Simulation summary

Formula & Symmetry & Theory & Remark & Theoretical VBM–CBM gap [eV] \\
\hline
Ba2Nd2Cu2Ti2O11 & P4/mmm & hybrid DFT (HSE06) & 4f levels left out & 2.70 \\
MnLiK$_2$Br$_5$ & Cmc2$_1$ & hybrid DFT (HSE06) & - & 4.97 \\
Na3MnIn3Br8 & R-3m & hybrid DFT (HSE06) & - & 2.85 \\
SnHgCs$_2$Cl$_6$ & Fm$\bar{3}$m & hybrid DFT (HSE06) & - & 1.18 \\